[DFT-r2SCAN] CdSnS2 [P4/mmm, #123]: DOS near EF (about ±0.2 eV) = 0.149 states/eV per atom